Ta2W2O11 (R-3m) by the Bethe-Salpeter equation for an X-ray absorption spectrum (on r2SCAN's bands) (remark: at one of O's 3 sites) => σ_abs at the first O K-edge XAS peak (BSE) 1.67 Mb
Ho2Be2GeO7 (P-421m) by the Bethe-Salpeter equation for an X-ray absorption spectrum (on r2SCAN's bands) (remark: at one of O's 3 sites) => σ_abs at the first O K-edge XAS peak (BSE) 1.56 Mb
Ga2BaSb2O7 (R32, rhombohedral) by the Bethe-Salpeter equation for an X-ray absorption spectrum (on r2SCAN's bands) (remark: at one of O's 2 sites) => σ_abs at the first O K-edge XAS peak (BSE) 1.68 Mb
Sc3YO6 (P2_1/m, monoclinic) by the Bethe-Salpeter equation for an X-ray absorption spectrum (on r2SCAN's bands) => σ_abs at the first O K-edge XAS peak (BSE) 1.59 Mb
Hg2CdO6S (P-1, triclinic) by the Bethe-Salpeter equation for an X-ray absorption spectrum (on r2SCAN's bands) (remark: at one of O's 6 sites) => σ_abs at the first O K-edge XAS peak (BSE) 2.78 Mb
SrO3 (P-42_1m, tetragonal) by the Bethe-Salpeter equation for an X-ray absorption spectrum (on r2SCAN's bands) (remark: at one of O's 2 sites) => σ_abs at the first O K-edge XAS peak (BSE) 5.45 Mb
Zr3Y4O12 (P-1, triclinic), element: O, site: O3 by the Bethe-Salpeter equation for an X-ray absorption spectrum (on r2SCAN's bands) (remark: at one of O's 6 sites) => σ_abs at the first O K-edge XAS peak (BSE) 1.80 Mb
MgHfO3 (R3c) by the Bethe-Salpeter equation for an X-ray absorption spectrum (on r2SCAN's bands) => σ_abs at the first O K-edge XAS peak (BSE) 1.75 Mb